AuCuPdSc (I-4m2), Pd-site Ag (Ag_Pd), 1 in 8 by HSE06 -> density of electronic states g(E) within roughly 0.4 eV on either side of the Fermi level 0.313 states/eV per atom
AsAu2BaPSr (C222_1) by PET-MAD-S 1.6 (machine-learned potential) -> E_form -0.96 eV per atom
BaRu2O8 (C2/m), (110) surface, 9.4 Å film by HSE06 -> E_vac − E_CBM 5.98 eV
BiCuZn (F-43m), neutral vacant Cu site (Va_Cu), 24-atom cell, from the pure elements by PET-OMat-S (machine-learned potential) -> defect formation energy -0.25 eV
NbWRh2Ni4 (Cmmm) by PBEsol -> cell volume per atom 12.6 Å3/atom
BaMgAg (I4/mmm) by r²SCAN -> density of electronic states g(E) within roughly 0.4 eV on either side of the Fermi level 0.722 states/eV per atom
ZrSnSe4 (P2/c) by HSEsol -> calculated band gap 0.89 eV
CaSnSr2Te4 (P2/m) by r²SCAN -> cell parameter a 8.031 Å, lattice constant b 4.631 Å, cell parameter along the c axis 8.046 Å
GeNiSc(0 1 0) surface (Pnma), 4.0 Å film by SCAN+rVV10 (remark: doubtful: it includes the strain energy of another functional's geometry) -> specific surface energy 2.00 J m-2
beta1-Cu3Al (Fm-3m), V substituting for Al, 1 in 8 by r²SCAN (remark: doubtful) -> substitutional energy 1.54 eV
Fe4Ti3V (P4/mmm) by r²SCAN (remark: doubtful: it includes the strain energy of another functional's geometry) -> E_form -0.17 eV per atom
AlAs3Ga3P(11-20) surface (P3m1), 4.0 Å film by AM05 -> ionization potential (IP) 5.45 eV
Co4Cu(10-11) surface (R-3m), 8.5 Å film by r²SCAN -> workfunction 4.48 eV
At6Rb2Te(1 0 1) surface (I4/m), 20.2 Å film by r²SCAN -> specific surface energy 0.07 J m-2
orthorhombic MoO3, Mo-site As (As_Mo), 12.5% As by rVV10 -> M_tot per cell 1 μB, largest local spin magnetic moment μ_spin 0.609 μB
HfTa2Mn3 (P4/mmm), (110) surface, 8.6 Å film by r²SCAN -> workfunction 4.61 eV
GaAl3Sb4 (Cc), Ti substituting for Al (site 1 of 3), 1 in 12 by LDA -> M_tot per cell 1.002 μB, largest local spin magnetic moment μ_spin 0.814 μB
Co7Nb2 (C2/m) by PBEsol (remark: without LO-TO splitting) -> highest phonon wavenumber at q = 0 (without LO–TO splitting) 413 cm^-1
Ca2CuGe2(0 1 0) surface (C2/m), 6.5 Å film by r²SCAN -> workfunction 3.59 eV
Ag2AsBa2Sb (P-6m2), neutral vacant Ba site (Va_Ba), 24-atom cell, from the pure elements by PBEsol (remark: doubtful) -> defect formation energy 3.91 eV
Al5Co4V(1 0 1) surface (P4/mmm), 5.5 Å film by PBEsol -> specific surface energy 2.81 J m-2
AsScTe(0 1 0) surface (Pnma), 5.8 Å film by LDA (remark: doubtful: it includes the strain energy of another functional's geometry) -> specific surface energy 1.17 J m-2
Al5InGa2Sb4As4 (P1) by PBEsol -> E_form -0.05 eV per atom
Cl6KMn2Rb (Cmmm) by r²SCAN -> mass per unit volume 2.936 g/cm3, avg. NN distance rNN 2.680 Å, cell parameter a 9.922 Å, lattice constant b 9.994 Å, cell parameter along the c axis 5.101 Å, average distance between K and its 8 nearest neighbours 3.402 Å
La2SiO5 (P21/c), Lu substituting for La (8-fold site), 1 in 8 by SevenNet-l3i5 (machine-learned potential) -> substitutional energy 0.43 eV
Au3Ca2Pd2(1 0 0) surface (C2/m), 13.4 Å film by r2SCAN+SOC -> density of electronic states g(E) within roughly 0.2 eV on either side of the Fermi level 0.349 states/eV per atom
MgLaSc2Pd4 (R-3m) by HSE06 -> density of electronic states g(E) within roughly 0.4 eV on either side of the Fermi level 0.542 states/eV per atom
K3O4V(1 0 0) surface (I-42m), 8.3 Å film by HISS -> E_vac − E_CBM 1.85 eV
Cr4AlB6 (Cmmm), Ge substituting for Al, 1 in 4 by PBEsol -> substitutional energy 1.27 eV
Ba2SrSnTe4 (Amm2) by r²SCAN -> E_form -1.59 eV per atom
Al5Co2Ni2Pt(1 0 1) surface (P4/mmm), 5.5 Å film by r²SCAN (remark: doubtful) -> workfunction 4.18 eV
Mo8V3(1 0 0) surface (C2/m), 14.1 Å film by PBEsol -> specific surface energy 3.41 J m-2